Formula  Symmetry  Functional  E_f [eV atom⁻¹]
Cd₄As₂Br₃  Pa-3, No. 205  HSEsol  -0.58